First-principles data

gaseous SiF2(OtBu)⁺, singlet, cation of: (tert-butoxo)difluorosilicon
functional: ωB97X-D3(BJ)
zero point energy (ZPE): 3.640 eV

gaseous COBr⁻, singlet, in loosely held pieces, anion of: bromooxocarbon
functional: ωB97X-D3(BJ)
zero point energy (ZPE): 0.150 eV

gaseous CrH2, name: chromium dihydride
functional: ωB97X-D3(BJ)
zero point energy (ZPE): 0.249 eV

gaseous RuF2⁻, quartet, anion of: ruthenium difluoride
functional: ωB97X-D3(BJ)
zero point energy (ZPE): 0.082 eV